Calculated properties

Task: estimate the a mean-field microkinetic model on rev-vdW-DF2 (worse than guessing on published processes) result for the Ir(MeCp)(COD)/H2 process for thermal ALD of Ir on Ir(211) (doses: 10 Pa for 2 s then 100 Pa for 10 s, with 5 s purges, cod: 1,5-cyclooctadiene) (remark: this model missed its lab check; every site acts as a step edge in the model; the precursor already loosens a ligand as it lands; the model has no sink for the precursor's carbon, so any that stays limits growth; rests on which adsorbates are assumed to crowd each other; the precursor may go on decomposing, so the real window may end far lower; the film may be impure; near this end, the cycles swing, perhaps falsely, and their mean is taken).
Answer: lowest temperature of the ALD window (scanned from 50 to 400 °C) 375 °C

Task: estimate the a mean-field microkinetic model on rev-vdW-DF2 (worse than guessing on published processes) result for thermal ALD of Ru on Ru(10-15) from Ru(acac)3, then N2H4 (doses: 10 Pa for 2 s then 100 Pa for 10 s, with 5 s purges, acac: acetylacetonate) (remark: this model missed its lab check; every site acts as a step edge in the model; the precursor already loosens a ligand as it lands; the model has no sink for the precursor's carbon, so any that stays limits growth; rests on which adsorbates are assumed to crowd each other; the precursor may go on decomposing, so the real window may end far lower; the film may be impure).
Answer: lowest temperature of the ALD window (scanned from 50 to 400 °C) 400 °C

Q: What does a mean-field microkinetic model on rev-vdW-DF2 (worse than guessing on published processes) give for thermal ALD of Rh on Rh(111) using sequential exposures to Rh(acac)(CO)2, O2 and H2 (doses: 10 Pa for 2 s then 100 Pa for 10 s then 100 Pa for 10 s, with 5 s purges, acac: acetylacetonate) (remark: this model missed its lab check; the model has no sink for the precursor's carbon, so any that stays limits growth; the precursor may go on decomposing, so the real window may end far lower; the film may be impure)?
A: The lowest temperature of the ALD window (scanned from 50 to 400 °C) is 100 °C.